Simulation summary

When Ru replacing Ta (Ru_Ta) in Ta4CuTe4Se4 in #119 (1-in-8 replacement) is calculated with HSE06 (remark: doubtful: the cell isn't fully relaxed), the near-Fermi-level density of states (DOS, window half-width ≈ 0.4 eV) is 0.314 states/eV per atom.
When Cd replacing Ti (Cd_Ti) in cubic titanium trialuminide (1-in-8 replacement) is calculated with r2SCAN, the near-Fermi-level density of states (DOS, window half-width ≈ 0.4 eV) is 0.485 states/eV per atom.